DFT results

1. tetragonal Pt$_{4}$Ni$_{5}$ in I4/mmm, No. 139, +0.8% (001) biaxial strain: PBEsol+DMFT largest lasting moment of a d shell in the paramagnet 0.366 μB, largest instantaneous moment of a d shell 1.062 μB, mass enhancement of the quasiparticles 1.768
2. tetragonal barium titanate in P4mm, No. 99, under uniaxial strain of -1.2% in the [110] direction: TASK calculated band gap 2.64 eV [experiment: BaTiO3 (P4mm): band gap 3.3 eV (n-type)]
3. hexagonal BaAu$_{2}$ in P6/mmm, No. 191: vdW-DF bulk modulus 45 GPa
4. Zr3AlN in Cmcm, -1.5% uniaxial strain along [001]: MACE-MPA-0 (machine-learned potential) volume 17.2 Å³/atom